| crystal | symmetry | method | result |
|---|---|---|---|
| molybdenum borocarbide | Cmcm, No. 63 | r2SCAN+rVV10 | share of sunlight that a flat surface absorbs 38 %; plasmonic quality −ε1/ε2 at 633 nm 0.00; reflectance at 633 nm 62 % |
| ScRhSb | Pnma, No. 62 | r2SCAN meta-GGA | share of sunlight that a flat surface absorbs 52 %; plasmonic quality −ε1/ε2 at 633 nm 0.00; reflectance at 633 nm 43 % |
| Sr₂Mg₃Al | P6₃/mmc, No. 194 | r2SCAN meta-GGA | share of sunlight that a flat surface absorbs 32 %; plasmonic quality −ε1/ε2 at 300 nm 1.06; reflectance at 300 nm 57 %; transmittance of daylight through a film 10 nm thick 30 % |
| BaPd₂InSn | P4/nmm, No. 129 | r2SCAN meta-GGA | share of sunlight that a flat surface absorbs 35 %; plasmonic quality −ε1/ε2 at 532 nm 1.06; reflectance at 532 nm 63 %; transmittance of daylight through a film 10 nm thick 45 % |
| SrCu₂Sb₂ | P4/nmm, No. 129 | r2SCAN meta-GGA | share of sunlight that a flat surface absorbs 49 %; plasmonic quality −ε1/ε2 at 633 nm 0.00; reflectance at 633 nm 31 %; transmittance of daylight through a film 10 nm thick 34 % |
| Li15Cu8Si8 | R3m | r2SCAN meta-GGA | share of sunlight that a flat surface absorbs 35 %; plasmonic quality −ε1/ε2 at 532 nm 0.00; reflectance at 532 nm 23 %; transmittance of daylight through a film 10 nm thick 66 %; contrast of the reflectance between polarisations at 532 nm 2 points; ratio of the second-greatest to the greatest of the three principal plasma energies 1 |
| CaPd | Cmcm | r2SCAN meta-GGA | share of sunlight that a flat surface absorbs 43 %; plasmonic quality −ε1/ε2 at 800 nm 0.26; reflectance at 800 nm 63 %; transmittance of daylight through a film 10 nm thick 40 %; contrast of the reflectance between polarisations at 800 nm 15 points; ratio of the second-greatest to the greatest of the three principal plasma energies 0.83 |
| half-Heusler MgCuSb | F-43m | r2SCAN meta-GGA | share of sunlight that a flat surface absorbs 57 %; plasmonic quality −ε1/ε2 at 250 nm 0.84; reflectance at 250 nm 60 %; transmittance of daylight through a film 10 nm thick 24 % |
| Ca₃CuZr₂N₄ | R3m, No. 160 | r2SCAN+rVV10 | share of sunlight that a flat surface absorbs 62 %; plasmonic quality −ε1/ε2 at 633 nm 0.00; reflectance at 633 nm 17 % |
| Nb3CP | Cmcm | r2SCAN meta-GGA | share of sunlight that a flat surface absorbs 39 %; plasmonic quality −ε1/ε2 at 532 nm 0.00; reflectance at 532 nm 53 %; transmittance of daylight through a film 10 nm thick 22 %; contrast of the reflectance between polarisations at 532 nm 5 points; ratio of the second-greatest to the greatest of the three principal plasma energies 0.73 |
| Zr₂Rh | I4/mmm, No. 139 | r2SCAN+rVV10 | share of sunlight that a flat surface absorbs 39 %; plasmonic quality −ε1/ε2 at 633 nm 0.00; reflectance at 633 nm 59 %; transmittance of daylight through a film 10 nm thick 17 %; contrast of the reflectance between polarisations at 633 nm 2 points; mean ε2 of the transitions between bands from 800 to 2500 nm 43.3 |